Calculated properties

HSE06 gives Zr_In in zinc-blende InP (F-43m, cubic) a r_min(Zr–P), charge state q = +1 of 2.52 Å and an off-center displacement of Zr (charge state +1) of 0.09 Å.
HSE06 predicts that Zr_B in zinc-blende BP has a r_min(Zr–P), charge state q = +1 of 2.30 Å, an off-center displacement of Zr (charge state +1) of 0.90 Å, a r_min(Zr–P), charge state q = 0 of 2.34 Å and an off-center displacement of Zr (charge state 0) of 0.87 Å.